Calculated properties

RPBE//rev-vdW-DF2 gives AlHF2(a) → AlF2(a) + H(a) on the Ru(0001) facet (remark: this method puts whole depositions too far uphill) a reaction energy E_rxn, non-interacting separate adsorbates of 0.01 eV.